PBE gives BaAuFeAs$_{2}$ in F222 a theoretical density of 7.766 g/cm3, a nearest-neighbor distance averaged over all atoms of 2.748 Å, a unit cell dimension a of 6.002 Å, a b lattice parameter of 6.008 Å, a unit-cell edge length c of 12.81 Å and an average distance from the Au site to its 4 nearest neighbors of 2.566 Å.
PBEsol predicts that Hf$_{2}$TaC$_{3}$ in Immm has a theoretical density of 13.54 g/cm3, a nearest-neighbor distance averaged over all atoms of 2.257 Å, a unit cell dimension a of 3.212 Å, a b lattice parameter of 4.541 Å, a unit-cell edge length c of 9.648 Å and an average distance from the Ta site to its 6 nearest neighbors of 2.253 Å.